Calculated properties

Q: What does PBEsol give for tetragonal Hf2GeSiO8 (I-4) (-2.4% biaxial strain in the (110) plane)?
A: The atomic volume is 9.6 Å3/atom.